Computed values

Sr10TeSSe8 [Cmmm]; r2SCANh (remark: doubtful: it includes the strain energy of another functional's geometry); mixing energy relative to Sr$_5$SSe$_4$ and Sr$_5$TeSe$_4$ in the I4/mmm structure: 4.405 meV per atom